r2SCAN with HSE06 band edges + a polaron self-interaction correction predicts that Zn incorporated on the Ga sublattice in monoclinic Ga2O3 (at the 4i position with 4 O nearest neighbours at 1.85 Å on average) (remark: this method missed its lab check on levels) has an E_ZPL (electron capture, initial charge 0) of 2.72 eV, a d_FC (electron capture, initial charge state 0) of 1.08 eV, a mean phonon energy ħω for electron capture at q = 0 of 54 meV, a lower bound on the Huang–Rhys factor S for electron capture in charge state 0 of 20.0, a classical CC-diagram barrier to nonradiative electron trapping by a defect of charge 0 of 0.63 eV and an emission FWHM at 300 K for electron capture in charge state 0 of 0.64 eV.
hybrid DFT (HSE06) predicts that Mg incorporated on the Sn sublattice in cassiterite (SnO2) has an E_ZPL (electron capture, initial charge -1) of 1.61 eV, a d_FC (electron capture, initial charge state -1) of 1.29 eV, a mean phonon energy ħω for electron capture at q = -1 of 50 meV, a lower bound on the Huang–Rhys factor S for electron capture in charge state -1 of 25.9 and a classical CC-diagram barrier to nonradiative electron trapping by a defect of charge -1 of 0.02 eV.
r2SCAN with HSE06 band edges predicts that B at an interstitial site in 3C-SiC (remark: a lower state may be missing; an unsure finite-size correction) has a zero-phonon line energy E_ZPL for capture of a hole by the defect with charge +2 of 1.39 eV, a lattice reorganization energy λ (h⁺ capture, initial q = +2) of 0.74 eV, a mean phonon energy ħω for hole capture at q = +2 of 68 meV, a lower-bound estimate of the Huang–Rhys parameter S for hole trapping in charge state +2 of 10.9, a classical activation barrier to radiationless hole capture at a centre of charge +2 of 0.14 eV and a luminescence band width at 300 K for capture of a hole by the defect with charge +2 of 0.57 eV.
hybrid DFT (HSE06) predicts that La incorporated on the Ge sublattice in zinc-blende GeSi (remark: not converged with the cell's size; a charge may not be stable; not checked against measurements) has an E_ZPL (electron capture, initial charge 0) of 0.67 eV, a d_FC (electron capture, initial charge state 0) of 0.20 eV, a mean phonon energy ħω for electron capture at q = 0 of 23 meV, a lower bound on the Huang–Rhys factor S for electron capture in charge state 0 of 8.7, a classical CC-diagram barrier to nonradiative electron trapping by a defect of charge 0 of 0.27 eV and a photoluminescence peak energy for radiative recombination of a conduction-band electron with the defect in charge state 0 of 0.47 eV.